First-principles data

According to SevenNet-0 (machine-learned potential), HfZrGe2O8 (C2/m, no. 12) has a K_0 of 124 GPa. At the PBE level, Mg2AsH (P4/mmm) shows a K_0 of 58 GPa. At the PBEsol level, rock-salt HfC (Fm-3m) shows a K_0 of 254 GPa. Measurements on it find a bulk modulus of 241 GPa (298 K). At the PET-OMAD-S+D3(BJ) (machine-learned potential) level, NaAsSSe (R3m, no. 160) shows a K_0 of 51 GPa. According to PBE, L12 NbRh3 has a K_0 of 253 GPa. According to PET-OMat-S (machine-learned potential), PtAgCu2 (R-3m, no. 166) has a K_0 of 149 GPa. At the GFN1-xTB (tight binding) level, NbW3S4Se4 (Pm, no. 6) shows a K_0 of 57 GPa. At the SevenNet-0 (machine-learned potential) level, Li3Co2AgO6 (C2/m, no. 12) shows a K_0 of 84 GPa. According to SevenNet-0 (machine-learned potential), Mn6PbGe (P-6m2, no. 187) has a K_0 of 141 GPa. According to PBE, GaAlNP (Pmm2, no. 25) has a K_0 of 113 GPa. According to PET-MAD-S 1.6 (machine-learned potential), In2Ga3AuSb6 (P3m1, no. 156) has a K_0 of 48 GPa. According to LDA, Cs2Te (Fm-3m, no. 225) has a K_0 of 13 GPa. According to PET-OMat-S (machine-learned potential), Zr3TiSnAl3 (Pm) has a K_0 of 101 GPa. According to PBE, ZrN (Fm-3m) (on the lattice of TiN) has a K_0 of 624 GPa. In the lab, unstrained ZrN (cubic rocksalt, Fm-3m) shows a bulk modulus of 249 GPa. According to SevenNet-l3i5 (machine-learned potential), Ba3TaTi2O9 (P4/mmm) has a K_0 of 138 GPa. According to EAM (force field), CoAl5 (R-3c) has a K_0 of 91 GPa.